Task: estimate the DFT (r2SCAN) result for a neutral Zr-on-Ga antisite in Zr5Ga2Sb (Fmmm) (32-atom cell).
Answer: mean outward NN displacement Δr around the defect 0.066 angstrom and maximum atomic displacement in the host lattice 0.209 angstrom

Q: What does r2SCAN+D3(BJ) give for a Cu(Zn) center (site 3 of 5) in orthorhombic Ca2Zn7In (C222, #21) (1 in 21)?
A: The average DOS within approximately ±0.4 eV of the Fermi level is 0.406 states/eV per atom.

Q: What does DFT (r2SCAN) give for orthorhombic CsBr3 (010) (Pnma, #62) (13.1 Å film)?
A: The γ_surf is 0.08 J m-2.

Task: estimate the hybrid DFT (HSE06) result for the (311) surface of L12 FePd3 (Pm-3m) (3.5 Å film) (remark: doubtful: the cells may be in different spin or electronic states, so their differences needn't come from the stated change).
Answer: work function Φ 4.30 eV